When WMoSe₂Te₂ in P6̄m2 is calculated with DFT (PBE), the calculated minimum direct band gap is 0.440 eV.